## InGaZnO4 (amorphous, quench rate = 270 K/ps), O atom (bonded to 3 In; 3.15 Å from the defect) at an O vacancy (charge +2; the missing O was bonded to 1 In, 1 Ga and 1 Zn; nearest metals In at 1.9 Å, Zn at 2.0 Å, Ga at 2.5 Å, Ga at 3.1 Å and Ga at 3.3 Å)
r²SCAN results
remark: such values missed their lab check; a learned potential made the glass
¹⁷O QCC (C_Q): 3.74 MHz
electric field gradient asymmetry parameter: 0.88